Computed values

Hf₂TiNi₂Pd₂As₄ [Pm], n-type conduction by r2SCAN with spin–orbit coupling (remark: The undoped crystal's own electrons and holes change the coefficient by 10 μV/K or more up to 10²⁰ per cm³ at 300 K, up to 10²¹ at 600 K and up to 10²¹ at 900 K, and the second set's often at heavier doping and lower temperature too. Those values hang on the overlap, and on giving electrons and holes the same relaxation time. r2SCAN can close a real gap. HSE06 gives these bands no gap) -> Seebeck coefficient at 300 K (doping 1e+18 per cm³) 0 μV/K, Seebeck coefficient at 300 K (doping 1e+19 per cm³) -1 μV/K, Seebeck coefficient at 300 K (doping 1e+20 per cm³) -11 μV/K, Seebeck coefficient at 300 K (doping 1e+21 per cm³) -55 μV/K
IrSbS [Pca2₁], p-type conduction by r2SCAN with spin–orbit coupling (remark: The undoped crystal's own electrons and holes change the coefficient by 10 μV/K or more up to 10¹⁸ per cm³ at 900 K, and the second set's often at heavier doping and lower temperature too. Those values hang on the gap, and on giving electrons and holes the same relaxation time. r2SCAN usually makes a gap too narrow. HSE06 gives these bands a gap of 1.79 eV) -> Seebeck coefficient at 300 K (doping 1e+18 per cm³) 638 μV/K, Seebeck coefficient at 300 K (doping 1e+19 per cm³) 441 μV/K, Seebeck coefficient at 300 K (doping 1e+20 per cm³) 259 μV/K, Seebeck coefficient at 300 K (doping 1e+21 per cm³) 111 μV/K
Ta₂O₅ [C2], n-type conduction by HSE06 with spin–orbit coupling -> Seebeck coefficient at 300 K (doping 1e+18 per cm³) -583 μV/K, Seebeck coefficient at 300 K (doping 1e+19 per cm³) -385 μV/K, Seebeck coefficient at 300 K (doping 1e+20 per cm³) -198 μV/K, Seebeck coefficient at 300 K (doping 1e+21 per cm³) -72 μV/K
MgAu2F8 [P21/c], holes by HSE06 with spin–orbit coupling (remark: The holes are so heavy that they may hop rather than move in bands, which the calculation assumes) -> Seebeck coefficient at 300 K (doping 1e+18 per cm³) 790 μV/K, Seebeck coefficient at 300 K (doping 1e+19 per cm³) 592 μV/K, Seebeck coefficient at 300 K (doping 1e+20 per cm³) 393 μV/K, Seebeck coefficient at 300 K (doping 1e+21 per cm³) 195 μV/K
CuCl [Pa-3], holes by HSE06 with spin–orbit coupling -> Seebeck coefficient at 300 K (doping 1e+18 per cm³) 652 μV/K, Seebeck coefficient at 300 K (doping 1e+19 per cm³) 455 μV/K, Seebeck coefficient at 300 K (doping 1e+20 per cm³) 273 μV/K, Seebeck coefficient at 300 K (doping 1e+21 per cm³) 134 μV/K
3R-MoSeS [R3m], p-type conduction by HSE06 with spin–orbit coupling -> Seebeck coefficient at 300 K (doping 1e+18 per cm³) 459 μV/K, Seebeck coefficient at 300 K (doping 1e+19 per cm³) 265 μV/K, Seebeck coefficient at 300 K (doping 1e+20 per cm³) 100 μV/K, Seebeck coefficient at 300 K (doping 1e+21 per cm³) 28 μV/K
β-Ca₂SiO₄, n-type conduction by r2SCAN with spin–orbit coupling -> Seebeck coefficient at 300 K (doping 1e+18 per cm³) -409 μV/K, Seebeck coefficient at 300 K (doping 1e+19 per cm³) -218 μV/K, Seebeck coefficient at 300 K (doping 1e+20 per cm³) -71 μV/K
Sc₂SiO₄(CO₃) [P-1], n-type conduction by r2SCAN with spin–orbit coupling -> Seebeck coefficient at 300 K (doping 1e+18 per cm³) -721 μV/K, Seebeck coefficient at 300 K (doping 1e+19 per cm³) -523 μV/K, Seebeck coefficient at 300 K (doping 1e+20 per cm³) -325 μV/K, Seebeck coefficient at 300 K (doping 1e+21 per cm³) -132 μV/K
pyrite-type PdN₂ [Pa-3], p-type conduction by r2SCAN with spin–orbit coupling (remark: The undoped crystal's own electrons and holes change the coefficient by 10 μV/K or more up to 10²⁰ per cm³ at 300 K, up to 10²¹ at 600 K and up to 10²¹ at 900 K, and the second set's often at heavier doping and lower temperature too. Those values hang on the gap, and on giving electrons and holes the same relaxation time. r2SCAN usually makes a gap too narrow. HSE06 gives these bands a gap of 0.16 eV) -> Seebeck coefficient at 300 K (doping 1e+18 per cm³) 14 μV/K, Seebeck coefficient at 300 K (doping 1e+19 per cm³) 31 μV/K, Seebeck coefficient at 300 K (doping 1e+20 per cm³) 126 μV/K, Seebeck coefficient at 300 K (doping 1e+21 per cm³) 75 μV/K
GaGeAsS [P3m1], n-type conduction by r2SCAN with spin–orbit coupling (remark: The undoped crystal's own electrons and holes change the coefficient by 10 μV/K or more up to 10¹⁸ per cm³ at 900 K, and the second set's often at heavier doping and lower temperature too. Those values hang on the gap, and on giving electrons and holes the same relaxation time. r2SCAN usually makes a gap too narrow. HSE06 gives these bands a gap of 1.50 eV) -> Seebeck coefficient at 300 K (doping 1e+18 per cm³) -502 μV/K, Seebeck coefficient at 300 K (doping 1e+19 per cm³) -308 μV/K, Seebeck coefficient at 300 K (doping 1e+20 per cm³) -146 μV/K, Seebeck coefficient at 300 K (doping 1e+21 per cm³) -52 μV/K
AgCuHgSiS₄ [I-4], n-type conduction by HSE06 with spin–orbit coupling -> Seebeck coefficient at 300 K (doping 1e+18 per cm³) -296 μV/K, Seebeck coefficient at 300 K (doping 1e+19 per cm³) -124 μV/K, Seebeck coefficient at 300 K (doping 1e+20 per cm³) -35 μV/K
TeSe₂ [P2₁], p-type conduction by r2SCAN with spin–orbit coupling (remark: The undoped crystal's own electrons and holes change the coefficient by 10 μV/K or more up to 10¹⁸ per cm³ at 900 K, and the second set's often at heavier doping and lower temperature too. Those values hang on the gap, and on giving electrons and holes the same relaxation time. r2SCAN usually makes a gap too narrow. HSE06 gives these bands a gap of 1.25 eV) -> Seebeck coefficient at 300 K (doping 1e+18 per cm³) 473 μV/K, Seebeck coefficient at 300 K (doping 1e+19 per cm³) 282 μV/K, Seebeck coefficient at 300 K (doping 1e+20 per cm³) 131 μV/K, Seebeck coefficient at 300 K (doping 1e+21 per cm³) 33 μV/K